DFT results

formula  system  functional  remark  result
a-InGaZnO4 at a low density of 5.53 g/cm³  O atom (of a hydroxyl; neighbours In at 2.06 Å (which has 5 O), In at 2.10 Å (6 O); H at 0.988 Å; 0.99 Å from the defect) at interstitial H (charge +1; as a hydroxyl; nearest metals In at 2.6 Å, In at 2.6 Å, Ga at 2.8 Å, Zn at 3.1 Å and In at 3.1 Å)  LAK ΔSCF on r2SCAN geometries  a learned potential made the glass; includes a lasting rearrangement of the glass; without the cell's charged background, about 0.2 eV higher per unit of positive charge  O 1s core-level binding energy shift relative to the O average in the defect-free film 1.28 eV
SiO2/4H-SiC(1-100)  O atom (bonded to 1 H at 0.98 Å and 1 Si at 1.61 Å with an angle of 109°; bonded to the added H; 1.3 Å into the amorphous SiO2 from the interface) at interstitial H (charge -1; 0.6 Å into the amorphous SiO2 from the interface) in a stack  r2SCAN ΔSCF on HSE06 geometries  atoms' shifts narrowly missed their lab check; one small model of the interface; the H stays a proton, with its electrons on the stack's own atoms  defect-induced shift in the O 1s binding energy of the same atom -1.13 eV